With DD-PBE0 on HSE06 geometries, we obtain for vanadium substituting for Hf in m-HfO₂ (charge -2, spin 3/2, about C1 symmetry, nucleus: O with 2 Hf at 1.98 to 2.06 Å and 1 V at 2.15 Å, 2.15 Å from the atom with the most spin) a ¹⁷O hyperfine coupling (A_xx + A_yy + A_zz)/3 of 2.83 MHz, an anisotropic ¹⁷O hyperfine coupling constant b (A∥ = a + 2b) of -0.24 MHz, a quadrupolar coupling constant χ of oxygen-17 of -0.80 MHz and a ∫(ρ↑ − ρ↓) dV over the atom's Voronoi cell of 0.033 electrons.